Calculated properties

r2SCAN predicts that the bound He–vacancy pair, with the vacancy on the W site, in tungsten monocarbide [P-6m2, hexagonal] (remark: not checked against measurements) has a log10 of the vacancy concentration per host atom required to trap 50% of the He at 100 °C of -52.9, a log10 of the vacancy concentration per host atom required to trap 50% of the He at 400 °C of -29.5 and a log10 of the vacancy concentration per host atom required to trap 50% of the He at 800 °C of -18.6.

RPBE gives He bound to a monovacancy in cobalt metal [P63/mmc, hexagonal] (ferromagnetic) (remark: not checked against measurements) a log10 of the vacancy concentration per host atom required to trap 50% of the He at 100 °C of -33.8, a log10 of the vacancy concentration per host atom required to trap 50% of the He at 400 °C of -18.6 and a log10 of the vacancy concentration per host atom required to trap 50% of the He at 800 °C of -11.5.